Computed values

SevenNet-l3i5 (machine-learned potential) predicts that tetragonal AgBiF4 [P4/mmm] has a formation energy of -2.00 eV atom⁻¹. PET-OMat-S (machine-learned potential) gives tetragonal Zr4CN2 [I4/mmm] a formation energy of -1.35 eV atom⁻¹. r²SCAN+SOC gives tetragonal Mo2RuRh3Si2 [I4mm] a formation energy of -0.48 eV atom⁻¹. PBEsol predicts that Cu3SbTe4 [I-42m] has a formation energy of -0.01 eV atom⁻¹.